Computed values

F-covered AlN(0001) (3 F per 4 topmost Al), surface Al atom (bonded to 3 N and F; 1.8 Å below the adsorbate-free surface's top heavy atom; one of 2 alike) beside intact adsorbed HBr, surface coverage 1.00 nm⁻²; HSE06 ΔSCF on r2SCAN+rVV10 geometries (remark: its lab check passed, but had no case like this; the slab has an unscreened polarization field; the slab's own field lowers the top's lines by roughly 0.55 eV against the substrate's; its calibration, in a metal, may not carry over; at best metastable, as a reacted form is lower; a bond of the surface opens); Al 2p3/2 binding energy (referenced to the vacuum level of the adsorbate-free surface, calibrated to one measured line): 80.99 eV
aluminum antimonide (space group #216), S_Sb at the Sb core of the 30° Shockley partial dislocation, Burgers vector 1/6⟨112⟩, line along ⟨110⟩, glide plane (111), core structure: glide set, with its core atoms paired along the line, one defect per 17.5 Å of line; DFT-r2SCAN (remark: this method missed its lab check in Si; includes the potential of a charged line, which depends on the cell); Eb to the dislocation (Eb > 0 attractive), EF − E_VBM = 0.14 eV: 0.42 eV; Eb to the dislocation (Eb > 0 attractive), EF − E_VBM = 0.78 eV: 1.70 eV